Computed values

## Nb3Zn in Pm-3n
PBEsol results
mean atomic volume: 17 Å3/atom

## Au3BiTe4 in C2/m, on the lattice of Ag3BiTe4
PBEsol results
remark: without LO-TO splitting
highest Γ-point phonon frequency: 162 cm-1

## Sb2SnSe5 in P1, -1.6% biaxial strain in the (001) plane
HSE06+D3(BJ) results
computed E_g (direct): 2.221 eV

## Ni6SbAs in Cmmm
PET-OMat-S (machine-learned potential) results
lowest optical phonon frequency at Γ (imaginary shown as negative): -60.51 cm-1

## ZrV2S4Se2 in P-3m1
rVV10+SOC results
net magnetic moment μ: 0.2 Bohr magnetons per atom

## YRhTe in F-43m, -2.4% biaxial strain in the (111) plane
PET-MAD-S 1.6 (machine-learned potential) results
strain energy per atom: 12.87 meV atom⁻¹
half-trace of the in-plane stress tensor (compression negative): -3.926 GPa

## TaRhNi in P63/mmc
RPA@r2SCAN results
remark: doubtful: it includes the strain energy of another functional's geometry
ΔH_f: -0.4 eV/atom

## Zr4C3P in Pm-3m
r2SCAN results
mean atomic volume: 14 Å3/atom

## La2ScCu in P4mm
SCAN results
mean carrier speed at the Fermi energy: 2.787 10⁵ m/s

## Ti3Ru in Immm
MACE-MPA-0 (machine-learned potential) results
remark: without LO-TO splitting
highest Γ-point phonon frequency: 219 cm-1

## ScGa2AlN4 in Cmmm, +3% biaxial strain in the (010) plane
mBEEF results
mean atomic volume: 10 Å3/atom

## MgScZr2N in P4/mmm, on the lattice of MgScTi2N
PBEsol results
D(E) averaged from about 0.2 eV below to about 0.2 eV above E_F: 0.460 states/eV per atom
direction-averaged Drude plasma frequency: 4.480 eV
ab-plane unscreened plasma frequency: 4.315 eV
Drude ħω_p (c-axis component): 4.794 eV
direction-averaged ρλ: 12.69 10⁻¹⁶ Ω m²
in-plane ρ_0 × λ (⊥ c): 13.85 10⁻¹⁶ Ω m²